| Compound | Symmetry | System | lab value | Functional | Remark | Result |
|---|---|---|---|---|---|---|
| IrRu7 | I4/mmm | - | - | MS0 | - | density of states within about 0.2 eV of the Fermi level 0.941 states/eV per atom |
| AgZrGe | P4/nmm | - | - | r²SCAN | - | energy of formation -0.50 eV/atom |
| Cr2N | I41/amd | - | Cr2N (P-31m): formation enthalpy = -126 kJ/mol (298 K) | LDA | doubtful: it includes the strain energy of another functional's geometry | energy of formation -0.62 eV/atom |
| Cu2USr2S5 | C2/m | +3% [001] uniaxial strain | - | MVS | - | largest spin moment on one atom 2.143 μB |
| PdRb2SSe | Imm2 | - | - | HSE06 | - | volume 28.2 Å³/atom |
| AuCuCs2C4 | P4/mmm | - | - | r²SCAN+D3(BJ) | - | volume 28.4 Å³/atom |
| LaYAl2O6 | Imm2 | at 6 GPa | - | HSE06@PBE | - | calculated smallest direct gap 5.987 eV |
| K4Cd4As2BiSb | I4mm | -3.6% biaxial strain in the (110) plane, other dimensions held | - | HSE06 | - | calculated band gap 0.60 eV |
| Be2Si2P3Bi | C2 | - | - | PBEsol | - | lowest optical phonon at the zone centre (negative if imaginary) 108.5 cm⁻¹ |
| BiSe2 | C2/m | - | - | r²SCAN+D3(BJ) | - | volume 27.8 Å³/atom |
| GaIn3P4 | Amm2 | +2.25% equibiaxial strain in (001) | - | r²SCAN | - | longest distance from P to its first shell of neighbours 2.590 Å; strain normal to the (001) plane -2.362 % |
| Co2Cu5Ni5 | C2/m | +1.5% biaxial strain in the (001) plane | - | r²SCAN | - | lattice constant a 10.77 Å; lattice constant b 3.502 Å; lattice constant c 7.916 Å; density 9.118 g/cm³; mean distance to the nearest neighbour 2.468 Å; shortest distance from Cu to its first shell of neighbours 2.466 Å |
| Ti2CuAl2 | R3m | +1% uniaxial strain along [0001] | - | BEEF-vdW | - | density of states within about 0.2 eV of the Fermi level 0.842 states/eV per atom |
| CuMnO2 | P-1 | -2% biaxial strain in the (001) plane | - | PBEsol | doubtful | mean electron mass 0.84 m_e |
| Zn3Pt4Ag | I4/mmm | - | - | MACE-MPA-0 (machine-learned potential) | - | elastic constant C44 64.41 GPa; Poisson's ratio (Hill average) 0.340; longitudinal speed of sound in a polycrystal 3.976 km/s; transverse speed of sound in a polycrystal 1.957 km/s; elastic Debye temperature 264.5 K |
| SnSc4Sb2Se | I-42m | - | - | HSE12s | - | calculated smallest direct gap 1.027 eV |
| CsSmSe2 | R-3m | - | - | HISS | - | density of states within about 0.2 eV of the Fermi level 0.621 states/eV per atom; spin polarisation near the Fermi level 99.90 %; largest spin moment on one atom 5.438 μB |
| Ni2W | Cmcm | - | - | PBEsol | - | volume 12.0 Å³/atom |
| GaU | P-6m2 | - | - | LDA (VWN) | doubtful | net moment 0.00 μB/atom |
| Cu2Co | P-3m1 | +3% equibiaxial strain in (0001) | - | mBEEF | doubtful: the run may have ended in a false, metastable or unconverged electronic or spin state | density of states within about 0.2 eV of the Fermi level 0.631 states/eV per atom; mean Fermi velocity 4.493 10⁵ m/s; spin polarisation near the Fermi level -51.94 %; largest spin moment on one atom 1.732 μB |
| Mn4P3 | C2/m | - | - | r²SCAN | - | shortest distance from Mn to its first shell of neighbours 2.281 Å; longest distance from Mn to its first shell of neighbours 2.510 Å |
| NaRhS2 | R-3m | - | - | QSGW | - | calculated band gap 2.23 eV |
| In2Eu | Imma | - | - | PBEsol | - | net moment 2.38 μB/atom |
| Hf6AlGa2N3 | C2/m | - | - | HSE06 | - | calculated band gap 0.00 eV |
| LiLuRhSb | F-43m | on the lattice of LiScRhSb | - | SevenNet-0 (machine-learned potential) | - | shear modulus (Hill average) 27.28 GPa; Young's modulus (Hill average) 77.18 GPa; elastic constant C11 160.1 GPa; elastic constant C12 146.1 GPa; elastic constant C44 61.39 GPa; Poisson's ratio (Hill average) 0.415 |
| CdAlAsTe | R3m | - | - | PBEsol | - | lowest optical phonon at the zone centre (negative if imaginary) 40.03 cm⁻¹ |
| BaAsP2 | P-1 | - | - | evGW0@PBEsol | - | calculated band gap 1.08 eV |
| MgGeAs2 | I-42d | +2.4% biaxial strain in the (100) plane | - | SevenNet-l3i5+D3(BJ) (machine-learned potential) | - | energy relative to the unstrained cell 4.712 meV/atom; mean in-plane stress, positive in tension 1.233 GPa |
| Au9PdAg2 | C2/m | - | - | PBEsol | doubtful: the k-mesh, or the interpolation on it, may be too coarse | lattice constant a 14.08 Å; lattice constant b 5.687 Å |
| LiAg8 | P-3m1 | - | - | LAK | - | calculated band gap 0.00 eV |
| AgAu2Sb | P4/mmm | lattice parameters set to Pd2AgSb values | - | HSE06 | - | calculated band gap 0.00 eV |
| η2-CuAl | - | - | - | r²SCAN | - | shortest distance from Cu to its first shell of neighbours 2.383 Å; longest distance from Cu to its first shell of neighbours 2.756 Å |